Simulation summary

rev-vdW-DF2 run on trifluoroacetylacetone (enol) adsorbed on bare C54-TiSi2(001), intact molecule, surface coverage 0.64 nm^-2 (remark: not checked against measurements; the thin slab distorts; the surface is metastable, as it has a lower form) finished: E_ads (negative for stable adsorption) = -2.79 eV
rev-vdW-DF2//r²SCAN+rVV10 run on WF6/α-cristobalite SiO2(101) with 4.9 Cl nm⁻², intact molecule, surface coverage 0.61 nm^-2 (remark: not checked against measurements) finished: E_ads (negative for stable adsorption) = -0.22 eV
r²SCAN+rVV10//rev-vdW-DF2 run on N2 adsorbed on Rh(100) (remark: the same calculation in rev-vdW-DF2 missed its lab check) finished: adsorption energy (negative values indicate binding) = -0.94 eV, formation energy relative to NH3(g) and H2(g) = 1.05 eV
rev-vdW-DF2 run on additional Cl adatom on Al/Rh-terminated RhAl(110) already covered with 5.9 Cl per nm², slab area 1.01 × 10⁻¹⁴ cm² per cell (remark: this method missed its lab check on clean surfaces) finished: adsorption energy (negative values indicate binding) = -2.96 eV, change in adsorbate binding energy from the clean surface (positive = weakened, negative = strengthened) = 0.59 eV
r²SCAN+rVV10 run on CO on 1 ML OH-capped Si(111) (one OH atop each top Si), intact molecule, surface coverage 0.87 nm^-2 (remark: not checked against measurements; an idealized termination) finished: E_ads (negative for stable adsorption) = -0.23 eV
RPBE//rev-vdW-DF2 run on Si2Cl6 adsorbed on Si-terminated TaSi2(10-12) precovered with 15.7 F per nm², 1.53 nm² cell (remark: the same calculation in rev-vdW-DF2 missed its lab check on clean surfaces; the surface itself rearranges; the layer rearranges into a lower form than its reference; the layer has a lower arrangement that the search missed; the search may have missed a lower arrangement of the layer; may include a further rebuilding of the surface) finished: adsorption energy (negative values indicate binding) = 0.21 eV, change in adsorbate binding energy from the clean surface (positive = weakened, negative = strengthened) = -0.20 eV
rev-vdW-DF2//r²SCAN+rVV10 run on W(NtBu)2(NMe2)2 adsorbed on bare MgO(100), intact molecule, surface coverage 0.57 nm^-2 (remark: not checked against measurements) finished: E_ads (negative for stable adsorption) = -1.30 eV
ωB97M-V//r²SCAN+rVV10 run on adsorbed CH3CO2H on the bare (110) facet of InAs, intact molecule, surface coverage 0.64 nm^-2 (remark: the same calculation in r2SCAN+rVV10 missed its lab check) finished: E_ads (negative for stable adsorption) = -1.04 eV
r²SCAN+rVV10//rev-vdW-DF2 run on SiHCl3 adsorbed on Si-terminated Mo3Si(110) precovered with 16.3 O per nm², slab area 1.35 × 10⁻¹⁴ cm² per cell (remark: the same calculation in rev-vdW-DF2 missed its lab check on clean surfaces; the surface itself rearranges; the layer rearranges into a lower form than its reference; the search may have missed a lower arrangement of the layer; may include a further rebuilding of the surface) finished: adsorption energy (negative values indicate binding) = -0.46 eV
rev-vdW-DF2 run on N2 adsorbed on Ru(0001) precovered with 1.9 chd per nm², 1.59 nm² cell, chd: 1,3-cyclohexadiene (remark: this method missed its lab check on clean surfaces) finished: adsorption energy (negative values indicate binding) = -0.79 eV
r²SCAN+rVV10//rev-vdW-DF2 run on Si3H8 adsorbed on Co/Si-terminated CoSi(100) precovered with 1.3 iPr-amd per nm², 1.56 nm² cell, iPr-amd: N,N'-diisopropylacetamidinate (remark: the same calculation in rev-vdW-DF2 missed its lab check on clean surfaces; an adsorbate has partly split; an adsorbed state may be short-lived; it may split as it lands; the slab's lower magnetic state isn't used) finished: adsorption energy (negative values indicate binding) = -3.73 eV
optB88-vdW//rev-vdW-DF2 run on CH3CHCHC(CH3)O/RuAl(110) with mixed Al/Ru termination (remark: the same calculation in rev-vdW-DF2 missed its lab check) finished: adsorption energy (negative values indicate binding) = -2.39 eV, E_form (ref. CH4(g), H2O(g), H2(g)) = 2.92 eV
RPBE-D3//r²SCAN+rVV10 run on SiH3(NMe2) adsorbed on fluorinated hexagonal La2O3(0001), with 15.0 F per nm², intact molecule, surface coverage 0.83 nm^-2 (remark: not checked against measurements; one of several forms of this termination; the surface is metastable, as it has a lower form) finished: E_ads (negative for stable adsorption) = -0.86 eV
r²SCAN+rVV10//rev-vdW-DF2 run on Al(CH3)3 adsorbed on the PF3-precovered (3.2 nm⁻²), Al/Ni-terminated NiAl(110) surface, slab area 0.94 × 10⁻¹⁴ cm² per cell (remark: the same calculation in rev-vdW-DF2 missed its lab check on clean surfaces; it may split as it lands) finished: adsorption energy (negative values indicate binding) = -0.75 eV, change in adsorbate binding energy from the clean surface (positive = weakened, negative = strengthened) = 0.34 eV
RPBE//rev-vdW-DF2 run on CH3 on N(CH3)2-precovered (4.0 nm⁻²) Si-terminated tetragonal MoSi2(112), slab area 1.24 × 10⁻¹⁴ cm² per cell (remark: the same calculation in rev-vdW-DF2 missed its lab check on clean surfaces) finished: adsorption energy (negative values indicate binding) = -1.77 eV, change in adsorbate binding energy from the clean surface (positive = weakened, negative = strengthened) = 0.71 eV
optB88-vdW//rev-vdW-DF2 run on SiF2 adsorbed on Si-terminated HfSi(210) (axes b < c < a) (remark: the same calculation in rev-vdW-DF2 missed its lab check) finished: adsorption energy (negative values indicate binding) = -1.88 eV, E_form (ref. HF(g), SiH4(g), H2(g)) = -3.07 eV
ωB97M-V//r²SCAN+rVV10 run on acetylacetone (enol) adsorbed on hydroxylated monoclinic ZrO2(-111), with 2.3 terminal OH, 2.3 bridging OH and 2.3 H2O per nm², intact molecule, surface coverage 0.75 nm^-2 (remark: not checked against measurements; at best metastable, as a reacted form is lower in r2SCAN+rVV10) finished: E_ads (negative for stable adsorption) = -1.32 eV
optB88-vdW//rev-vdW-DF2 run on Al(CH3)2Cl adsorbate on the IrAl(110) slab with mixed Al–Ir termination and a pre-existing Al adlayer of 3.9 atoms/nm², slab area 1.02 × 10⁻¹⁴ cm² per cell (remark: the same calculation in rev-vdW-DF2 missed its lab check on clean surfaces; it may split as it lands) finished: adsorption energy (negative values indicate binding) = -1.83 eV, change in adsorbate binding energy from the clean surface (positive = weakened, negative = strengthened) = 0.04 eV
RPBE-D3//r²SCAN+rVV10 run on GaN(0001) with three Cl for every four top Ga atoms and adsorbed CF2, intact molecule, surface coverage 0.95 nm^-2 (remark: not checked against measurements; the slab has an unscreened polarization field; a bond of the surface opens) finished: E_ads (negative for stable adsorption) = -0.41 eV
r²SCAN+rVV10 run on SiF4 adsorbed on fluorinated bixbyite In2O3(111), with 3.4 bridging F per nm², coverage 0.56 per nm², intact (remark: not checked against measurements; a bond of the surface opens) finished: E_ads (negative for stable adsorption) = -1.17 eV
ωB97M-V//r²SCAN+rVV10 run on NO adsorbed on bare GaAs(110), coverage 0.74 per nm², intact (remark: the same calculation in r2SCAN+rVV10 missed its lab check) finished: E_ads (negative for stable adsorption) = -0.20 eV
r²SCAN+rVV10 run on SiF4 adsorbed on the hydroxylated (010) surface of β-Ga2O3 bearing 5.8 terminal OH/nm² and 5.8 bridging OH/nm², intact molecule, surface coverage 0.73 nm^-2 (remark: not checked against measurements; a bond of the surface opens) finished: E_ads (negative for stable adsorption) = -2.17 eV
HSE06-D3//r²SCAN+rVV10 run on SiMe4 adsorbed on bare rutile SnO2(110), intact molecule, surface coverage 0.78 nm^-2 (remark: not checked against measurements; depends on the slab's thickness) finished: E_ads (negative for stable adsorption) = -1.25 eV
HSE06-D3//r²SCAN+rVV10 run on SiMe4 adsorbed on bare monoclinic HfO2(001), coverage 0.95 per nm², intact (remark: not checked against measurements; the surface is metastable, as it has a lower form) finished: E_ads (negative for stable adsorption) = -0.77 eV
rev-vdW-DF2 run on SiH2Cl2 on Si-terminated NiSi2(111) with a preadsorbed CO density of 7.8 × 10¹⁴ cm⁻², slab area 1.15 × 10⁻¹⁴ cm² per cell (remark: this method missed its lab check on clean surfaces; the surface itself rearranges; the layer rearranges into a lower form than its reference; an adsorbed state may be short-lived; the layer has a lower arrangement that the search missed; the layer is metastable) finished: adsorption energy (negative values indicate binding) = -0.44 eV, change in adsorbate binding energy from the clean surface (positive = weakened, negative = strengthened) = -0.09 eV
optB88-vdW//rev-vdW-DF2 run on AlCl3 adsorbate on the CoAl(110) slab with mixed Al–Co termination and a pre-existing Al adlayer of 14.3 atoms/nm², slab area 0.91 × 10⁻¹⁴ cm² per cell (remark: the same calculation in rev-vdW-DF2 missed its lab check on clean surfaces) finished: adsorption energy (negative values indicate binding) = -2.36 eV
vdW-DF2 run on AlMe2(OiPr) adsorbed on θ-TaN(0001), with a full layer of NH in the places of the next N, intact molecule, surface coverage 1.12 nm^-2 (remark: not checked against measurements; an idealized termination; counts from the monomer, though the vapour can be largely dimers) finished: E_ads (negative for stable adsorption) = -0.67 eV
RPBE-D3//r²SCAN+rVV10 run on Hf(NMe2)4 adsorbed on a free monolayer of MoSe2, intact molecule, surface coverage 0.66 nm^-2 (remark: not checked against measurements) finished: E_ads (negative for stable adsorption) = -0.86 eV
RPBE//rev-vdW-DF2 run on SiCl4 on NiSi(111) (Ni/Si termination) precovered by N,N′-diisopropylacetamidinate at 1.3 per nm², 1.54 nm² cell, iPr-amd: N,N'-diisopropylacetamidinate (remark: the same calculation in rev-vdW-DF2 missed its lab check on clean surfaces) finished: adsorption energy (negative values indicate binding) = 0.16 eV
RPBE-D3//r²SCAN+rVV10 run on CHF3 on Si0.5Ge0.5(100) whose Si–Ge dimers carry OH on Si and H on Ge, alternating sides along the row, intact molecule, surface coverage 0.82 nm^-2 (remark: not checked against measurements; one random arrangement of the alloy) finished: E_ads (negative for stable adsorption) = -0.22 eV
ωB97M-V//r²SCAN+rVV10 run on dicobalt hexacarbonyl tert-butylacetylene adsorbed on bare In0.5Ga0.5As(110), coverage 0.51 per nm², intact (remark: the same calculation in r2SCAN+rVV10 missed its lab check; the alloy is an ordered stand-in) finished: E_ads (negative for stable adsorption) = -0.97 eV
rev-vdW-DF2 run on C6H6-precovered Mo(321) (1.2 C6H6 per nm²) with adsorbed CH3, slab area 1.67 × 10⁻¹⁴ cm² per cell (remark: this method missed its lab check on clean surfaces) finished: adsorption energy (negative values indicate binding) = -2.78 eV